Computed values

Compound & System & Method & Result \\
\hline
gaseous NiF(dmamp) & name: (1-dimethylamino-2-methyl-2-propoxo)fluoronickel & ωB97X-D3(BJ) & Hirshfeld charge on Ni 0.39 e; Hirshfeld charge on F -0.38 e; Hirshfeld charge on the 1-dimethylamino-2-methyl-2-propoxo ligand -0.01 e; Hirshfeld spin population on the Ni atom 1.65; Hirshfeld spin population on the F atom 0.08; Hirshfeld spin population on the 1-dimethylamino-2-methyl-2-propoxo ligand 0.27 \\
gaseous Ni(CO)2(CNMe) & name: dicarbonyl(methyl isocyanide)nickel & ωB97X-D3(BJ) & Hirshfeld charge on Ni -0.04 e; Hirshfeld charge on each CO ligand -0.05 e; Hirshfeld charge on the methyl isocyanide ligand 0.14 e \\
gaseous Ni(CO)2(thf)⁻ & doublet, in loosely held pieces, anion of: dicarbonyl(tetrahydrofuran)nickel & ωB97X-D3(BJ) & Hirshfeld charge on Ni -0.25 e; Hirshfeld spin population on the Ni atom 0.03 \\
gaseous NiHBr⁺ & doublet, rearranged, cation of: bromohydridonickel & ωB97X-D3(BJ) & Hirshfeld charge on Ni 0.60 e; Hirshfeld charge on H 0.17 e; Hirshfeld charge on Br 0.23 e; Hirshfeld spin population on the Ni atom 0.98; Hirshfeld spin population on the H atom 0.00; Hirshfeld spin population on the Br atom 0.01 \\
gaseous Ni(CO)(PF3)⁻ & doublet, anion of: carbonyl(trifluorophosphine)nickel & ωB97X-D3(BJ) & Hirshfeld charge on Ni -0.34 e; Hirshfeld (stockholder) charge of bound CO -0.32 e; net Hirshfeld charge of the PF3 fragment -0.35 e; Hirshfeld spin population on the Ni atom 0.19; Hirshfeld spin population of the CO ligand 0.45; Hirshfeld spin population on the trifluorophosphine ligand 0.36 \\
gaseous NiCl2(OH2) & name: aquadichloronickel & ωB97X-D3(BJ) & Hirshfeld charge on Ni 0.37 e; Hirshfeld partial charge on each chlorine atom -0.30 e; Hirshfeld charge on the aqua ligand 0.23 e; Hirshfeld spin population on the Ni atom 1.71; integrated spin density on each Cl atom (Hirshfeld partitioning) 0.12; Hirshfeld spin population on the aqua ligand 0.06 \\
gaseous NiCl2(NHMe2)⁻ & doublet, anion of: dichloro(dimethylamine)nickel & ωB97X-D3(BJ) & Hirshfeld charge on Ni -0.07 e; least positive Hirshfeld partial charge among the chlorine atoms -0.51 e; Hirshfeld charge of the most positive chlorine atom -0.49 e; Hirshfeld charge on the dimethylamine ligand 0.07 e; Hirshfeld spin population on the Ni atom 0.94; minimum Hirshfeld spin population on any Cl atom 0.01 \\
gaseous NiCpF & name: (cyclopentadienyl)fluoronickel & ωB97X-D3(BJ) & Hirshfeld charge on Ni 0.37 e; Hirshfeld charge on the Cp ligand -0.02 e; Hirshfeld charge on F -0.35 e; Hirshfeld spin population on the Ni atom 1.52; total Hirshfeld spin population of the C5H5 fragment 0.35; Hirshfeld spin population on the F atom 0.13 \\
gaseous Ni(CO)3(NMe3) & name: tricarbonyl(trimethylamine)nickel & ωB97X-D3(BJ) & Hirshfeld charge on Ni -0.07 e; Hirshfeld charge on each CO ligand -0.05 e; Hirshfeld charge on the trimethylamine ligand 0.21 e \\
gaseous NiO(OH) & name: hydroxooxonickel & ωB97X-D3(BJ) & Hirshfeld charge on Ni 0.52 e; net Hirshfeld charge on the single-atom oxygen ligand of the central nickel -0.27 e; q$_{Hirshfeld}$(OH) -0.25 e; Hirshfeld spin population on the Ni atom 1.76; Hirshfeld spin population ρ$_{spin}$ of the single-atom O substituent on the central Ni 1.07; Hirshfeld spin on the coordinated OH group 0.16 \\
gaseous Ni(CO)(CNMe) & name: carbonyl(methyl isocyanide)nickel & ωB97X-D3(BJ) & Hirshfeld charge on Ni -0.11 e; Hirshfeld (stockholder) charge of bound CO -0.07 e; Hirshfeld charge on the methyl isocyanide ligand 0.18 e \\
gaseous Ni(MeCp)H⁻ & doublet, anion of: hydrido(methylcyclopentadienyl)nickel & ωB97X-D3(BJ) & Hirshfeld charge on Ni -0.16 e; q$_{Hirshfeld}$(MeCp) -0.59 e; net Hirshfeld charge on the single-atom hydrogen ligand of the central nickel -0.25 e; Hirshfeld spin population on the Ni atom 0.96; Hirshfeld spin population (N$_α$ − N$_β$) of the CpMe moiety 0.04; Hirshfeld spin population ρ$_{spin}$ of the single-atom H substituent on the central Ni 0.00 \\